First-principles data

When Ce3Tl [Pm-3m] is calculated with DFT-PBE, the maximum magnetic moment on an individual atom is 0.99 μ_B, the saturation magnetization is 0.36 T, the magnitude of the spin polarisation P at the Fermi energy is 46 % and the energy by which FM order is favored over the best competing order is 19 meV per magnetic atom. When Fe4NiP [#124] is calculated with DFT-r2SCAN, the maximum magnetic moment on an individual atom is 2.72 μ_B, the saturation magnetization is 1.85 T, the magnitude of the spin polarisation P at the Fermi energy is 56 % and the energy by which FM order is favored over the best competing order is 118 meV per magnetic atom.